{"compound": "trigonal ordered Mg0.125Cd0.875S", "space_group": "P3m1", "method": "revM06", "calculated maximum bandgap in the neighbourhood of the Fermi energy [eV]": 3.800, "calculated gap between the highest occupied and lowest unoccupied levels [eV]": 3.800}
{"compound": "trigonal ordered Cd0.25Hg0.5Zn0.25S", "space_group": "P3m1", "system": "(11-20) facet, 10.1 Å thick layer", "method": "HSE06", "surface energy γ [J m-2]": 0.24}
{"compound": "cubic TaPtCu4", "space_group": "F-43m", "method": "PBEsol", "ΔEf [eV atom⁻¹]": -0.19}
{"compound": "Ga5P4Sb", "space_group": "Cm", "method": "SevenNet-0 (machine-learned potential)", "lowest optical-branch frequency at the BZ center (negative for an imaginary mode) [cm⁻¹]": 57.13}
{"compound": "tetragonal Pd6CuGa", "space_group": "P4/mmm", "system": "neutral interstitial N, supercell size: 32 atoms", "method": "HSE06", "remark": "doubtful: the cells may differ in a second way, such as a distortion that only some of them made, so their differences needn't come from the stated change", "density of states within about 0.4 eV of the Fermi energy [states/eV per atom]": 0.559}
{"compound": "monoclinic ordered MoSe0.5Te1.5", "space_group": "Cm", "system": "isolated sheet, 2-layer-thick film", "method": "HSE06", "remark": "doubtful", "IP [eV]": 5.46}
{"compound": "monoclinic PdNi3", "space_group": "C2/m", "system": "(010) facet, 6.4 Å thick layer", "method": "LDA", "remark": "doubtful: it includes the strain energy of another functional's geometry", "surface energy γ [J m-2]": 2.86}
{"compound": "SnSSe", "system": "As-on-S substitution in a sheet, sublattice concentration 1/12", "method": "HSE06", "IP [eV]": 6.61}
{"compound": "tetragonal ordered Sc0.5In0.25Al0.25N", "space_group": "P4mm", "system": "(110) facet, 4.5 Å thick layer", "method": "r2SCAN+D3(BJ)", "electron affinity [eV]": 2.22}
{"compound": "Ti2TaMo6", "space_group": "C2/m", "method": "EAM (force field)", "remark": "without LO-TO splitting", "ω_max(Γ) [cm⁻¹]": 294}
{"compound": "tetragonal ordered Ta0.5Nb0.5C", "space_group": "I41/amd", "method": "r2SCAN", "V/N [A^3/atom]": 11.2}
{"compound": "monoclinic Zr3CoSi3", "space_group": "C2/m", "system": "Ta-on-Zr substitution (7-fold site), sublattice concentration 1/18", "method": "BLYP", "remark": "doubtful: it includes the strain energy of another functional's geometry", "substitution energy [eV]": 1.16}